DFT results

We ran hybrid DFT (HSE06) on an atomically thin sheet of In3Al2GaS6 (indium aluminum gallium sulfide) (remark: doubtful: it includes the strain energy of another functional's geometry) and found that its ΔE_mix vs. isostructural 2D InGaS2 and 2D InAlS2 is -4.036 meV/atom.